First-principles data

Q: What does N12 give for Sr3Se2Te (space group P-3m1, #164) (remark: without LO-TO splitting)?
A: The highest phonon wavenumber at q = 0 (without LO–TO splitting) is 173 cm-1.

Q: What does GGA-PBEsol give for CuCdHgAs2O8 (space group P1) (remark: doubtful: the cell and its end members may not have kept one structure)?
A: The E_mix (ref. CuCd2As2O8 and CuHg2As2O8, both P-1) is 8.316 meV atom⁻¹.

Q: What does HSE12 give for ordered Si0.5Ge0.5 (space group C2/m, #12) (at 2 GPa)?
A: The calculated minimum direct energy gap is 1.595 eV.

Q: What does r²SCAN give for Ga5Al2As4Sb3 (space group R3m, #160) (-1.5% isotropic strain within the (10-10) plane)?
A: The lowest optical phonon frequency at Γ (imaginary shown as negative) is 31.47 cm-1.

Q: What does PET-OMAD-S (machine-learned potential) give for ScZnPO (space group P4/nmm, #129)?
A: The VRH shear modulus G is 28.08 GPa, the VRH-averaged elastic modulus E is 76.35 GPa, the elastic tensor component C11 is 214.4 GPa, the elastic tensor component C12 is 56.63 GPa, the elastic tensor component C13 is 38.20 GPa and the elastic tensor component C33 is 140.6 GPa.

Q: What does GGA-PBEsol give for Hg5S3SeTe (space group R3m, #160)?
A: The lowest optical phonon frequency at Γ (imaginary shown as negative) is 15.17 cm-1.

Task: estimate the vdW-DF3-opt2 result for MgZn3Ge4As8 (space group P1, #1) (remark: doubtful: it includes the strain energy of another functional's geometry).
Answer: enthalpy of formation -0.1 eV atom⁻¹

Q: What does GGA-PBEsol give for Al4P3As (space group Pmm2)?
A: The VRH shear modulus G is 44.11 GPa, the VRH-averaged elastic modulus E is 112.4 GPa, the Poisson's ratio ν_H in the Hill approximation is 0.274, the estimated Vickers hardness (empirical correlation) is 6.661 GPa and the isotropic aggregate V_P is 7.219 km s⁻¹.

Q: What does r²SCAN give for MgAg2GeSSe3 (space group Cm, #8) (same cell size and shape as MgAg2SiSSe3)?
A: The calculated minimum direct energy gap is 0.794 eV.

Q: What does optPBE-vdW give for YPdGa6 (space group P4/mmm)?
A: The enthalpy of formation is -0.4 eV atom⁻¹.

Q: What does B3LYP give for the cesium vanadium iodide CsVI3 (space group P6_3/mmc, #194) (remark: not the ground state)?
A: The maximum local spin moment is 2.832 Bohr magnetons.
As measured, it has an ordered moment of 1.64 μB (CsNiCl3 type, for V, neutron diffraction).

Task: estimate the HSE result for intermetallic Ta2CrMn (space group P4/mmm, #123).
Answer: calculated E_gap 0.0 eV

Task: estimate the MACE-MPA-0 (machine-learned potential) result for intermetallic TaRuNiAl (space group P4mm, #99) (remark: doubtful: it relaxed to a cell whose proportions differ from the given one's by over 8%).
Answer: K_0 205 GPa

Q: What does r²SCAN give for CrB-type ZrSi (remark: doubtful)?
A: The average band velocity magnitude at E_F is 4.994 10⁵ m/s.

Q: What does LDA give for Cd6S2Te3Se (space group P1)?
A: The calculated E_gap is 0.6 eV.

Q: What does HSE give for CdPb4S2Se3 (space group Imm2)?
A: The CBM effective mass is 0.69 mₑ.